Computed values

At the PBE level, gamma-TiAl (P4/mmm, #123) shows a calculated density of 3.830 g cm⁻³, an average distance from each atom to its closest neighbor of 2.821 Å, a unit-cell edge length a of 2.821 Å, a lattice constant c of 4.077 Å and an average distance from the Ti site to its 12 nearest neighbors of 2.842 Å. Measurements on TiAl (tetragonal P4/mmm) find a = 2.831, c = 4.067 Å (phase in multiphase Ta-doped Ti-Al alloy, XRD Rietveld refinement). Measurements on TiAl (γ, L1_0, P4/mmm) find a density of 3.837 g/cm³.
At the mBJ level, HfSiC2 (P63mc, #186) shows a calculated VBM–CBM gap of 1.74 eV.